Compound	Symmetry	Method	Calculated band gap [eV]
hexagonal Mo4InGeC2	P-6m2	HISS	0.00